MEAM (force field) gives PtV in Pm3̄m a ΔE (vs. Pmma phase) of 189.2 meV/atom.